Computed values

SrZrCo4Ge4 [C2/m], +2.25% biaxial strain in the (010) plane
functional: GGA-PBE
density of states within about 0.2 eV of the Fermi energy: 0.638 states/eV per atom